DFT results

SnGe₂SiO₈ in C2 by r2SCAN meta-GGA → electron effective mass 0.52 m_e
Sn₃Se₄S₂ in P1̄, two-dimensional (2D) nanosheet, 1L by PBE+D3(BJ) (remark: doubtful) → electron effective mass 0.34 m_e
Sc4MgZnO8 in F-43m by DFT-LDA → electron effective mass 0.60 m_e
Mo2S3Se in P21/m, sheet, 1 layer by DFT-LDA → electron effective mass 0.53 m_e
WMoSeTe₃ in Pm by r2SCAN+rVV10 (remark: doubtful) → electron effective mass 0.52 m_e
MgGeSn₂O₆ in R3 by DFT (PBE) → electron effective mass 0.81 m_e
strontium cadmium oxide Sr₅CdO₆ in Pmmm by PBE+D3 → electron effective mass 0.41 m_e
GeBiSbTe₄ in R3m by DFT-LDA (remark: doubtful: the gap is so narrow that the bands may be inverted) → electron effective mass 0.12 m_e
PbSbAsO6 in P312 by r2SCAN+rVV10 → electron effective mass 0.38 m_e
Ge2CO2 in I-4m2, sheet, 5 layers by r2SCAN+D3(BJ) → electron effective mass 0.30 m_e
Sb₄SSe₃Te₂ in Cm by GLLB-SC (remark: doubtful) → electron effective mass 0.66 m_e
magnesium tin oxide MgSn₃O₄ in Pmm2 by rev-vdW-DF2 → electron effective mass 0.44 m_e
Mg2ZnCd3O6 in Cm by DFT-LDA → electron effective mass 0.16 m_e
LaScAs₂O₈ in I4̄m2 by r2SCAN meta-GGA → electron effective mass 0.57 m_e
ZrSnSSe₃ in Cm by PBE+D3(BJ) → electron effective mass 0.79 m_e
SnSi₃O₈ in C2/m by DFT-LDA → electron effective mass 0.38 m_e
magnesium cadmium lead oxide MgCdPb₂O₄ in I4mm by rVV10 (remark: doubtful: the gap is so narrow that the bands may be inverted) → electron effective mass 0.31 m_e
Pb5S4Se in R-3m by DFT-LDA (remark: doubtful: the gap is so narrow that the bands may be inverted) → electron effective mass 0.11 m_e
δ-GaSe in P63mc, sheet, 1 layer by DFT-LDA → electron effective mass 0.15 m_e
In2Ga3P5 in Imm2 by PBE+D3(BJ) → electron effective mass 0.07 m_e
Cd2HgS2Se in Cm by r2SCAN meta-GGA → electron effective mass 0.08 m_e
MoTeSe in C2/m, two-dimensional (2D) nanosheet, 1L by DFT-LDA (remark: doubtful) → electron effective mass 0.56 m_e
Sc3BiO4Se2 in Amm2 by DFT (PBEsol) → electron effective mass 0.80 m_e
Sn2SSe3 in P21/m by rev-vdW-DF2 → electron effective mass 0.29 m_e
magnesium zinc selenide MgZnSe₂ in P6₃mc by DFT (PBE) → electron effective mass 0.13 m_e
Hf6ZrTiO16 in Amm2 by DFT (PBE) (remark: doubtful) → electron effective mass 3.76 m_e
SnSiGeO₆ in P1 by BLYP+D3 → electron effective mass 0.46 m_e
MgH2WO5 in P-1 by DFT (PBE) → electron effective mass 3.31 m_e
Sn₂SiGeS₄Se₄ in C2 by DFT-LDA → electron effective mass 0.27 m_e
GeO in P4/nmm, two-dimensional (2D) nanosheet, 3L by rev-vdW-DF2 → electron effective mass 0.37 m_e
rhombohedral CrCl₃, two-dimensional (2D) nanosheet, 2L by r2SCAN+rVV10 (remark: doubtful) → electron effective mass 5.12 m_e
SnPtS2Se2 in Pm by rev-vdW-DF2 → electron effective mass 0.49 m_e